LDA gives BaFLiTe (#129) a hole conductivity effective mass (directional harmonic mean) of 0.604 m₀, a modulus of rigidity (Hill average) of 24.32 GPa, a VRH-averaged elastic modulus E of 61.39 GPa, a C11 of 86.37 GPa and a C12 of 21.32 GPa.